Within r2SCAN, Pr2Ta2O7Cl2 (space group C2/m) is found to have an α_h of 4.49, a polaron binding energy E_p (holes) of 319 meV and an averaged LO-phonon energy E_LO of 67 meV.

Cs2Ba2(CO3)3 (space group I2_13) was studied in r2SCAN, where its α_h equals 13.8 and its averaged LO-phonon energy E_LO equals 35 meV.

Ti(AsO4)F (space group C2/c) was studied in r2SCAN, where its α_h equals 5.05, its polaron binding energy E_p (holes) equals 427 meV, its effective mass of the hole polaron equals 15 m0 and its averaged LO-phonon energy E_LO equals 79 meV.

Ba5As4 (space group Cmce) was studied in r2SCAN+rVV10 and r2SCAN, where its α_h equals 1.55, its polaron binding energy E_p (holes) equals 27 meV, its effective mass of the hole polaron equals 0.90 m0 and its averaged LO-phonon energy E_LO equals 17 meV.

BiCuOS (space group P4/nmm) was studied in r2SCAN, where its α_h equals 1.73, its polaron binding energy E_p (holes) equals 60 meV, its effective mass of the hole polaron equals 1.3 m0 and its averaged LO-phonon energy E_LO equals 34 meV.

NaScP2O7 (space group P21/c) was studied in r2SCAN, where its α_h equals 7.18 and its averaged LO-phonon energy E_LO equals 70 meV.

Within r2SCAN+rVV10 and r2SCAN, K3SbTe3 (space group P213) is found to have an α_h of 6.83 and an averaged LO-phonon energy E_LO of 15 meV.

CaCu2SiS4 (space group I-42m) was studied in r2SCAN, where its α_h equals 1.21, its polaron binding energy E_p (holes) equals 41 meV, its effective mass of the hole polaron equals 1.1 m0 and its averaged LO-phonon energy E_LO equals 33 meV.

plumboselite (Pb3O2(SeO3)) was studied in r2SCAN+rVV10 and r2SCAN, where its α_h equals 4.26, its polaron binding energy E_p (holes) equals 167 meV and its averaged LO-phonon energy E_LO equals 37 meV.

Sr2CaMgSe4 (space group P2/m) was studied in r2SCAN+rVV10 and r2SCAN, where its α_h equals 1.94, its polaron binding energy E_p (holes) equals 59 meV, its effective mass of the hole polaron equals 0.82 m0 and its averaged LO-phonon energy E_LO equals 29 meV.

fergusonite SmNbO4 was studied in r2SCAN, where its α_h equals 3.85, its polaron binding energy E_p (holes) equals 260 meV, its effective mass of the hole polaron equals 6.5 m0 and its averaged LO-phonon energy E_LO equals 64 meV.

Tl3VO4 (space group Imm2) was studied in r2SCAN, where its α_h equals 3.12, its polaron binding energy E_p (holes) equals 105 meV, its effective mass of the hole polaron equals 2.0 m0 and its averaged LO-phonon energy E_LO equals 32 meV.